First-principles data

Compound; Case; Method; Remark; F dissociation energy to interstitial F 7.0 Å into a-InGaZnO4, E_F at the VBM of a-InGaZnO4 [eV]
Al_Ga with an additional F near the a-SiO2/a-InGaZnO4 interface, model 2; 2.3 Å from interface 1 on the amorphous InGaZnO4 side; DFT-HSE06; "one site in one model; includes a wider rearrangement of the stack; its depth differs with its charge; not checked against measurements"; 0.78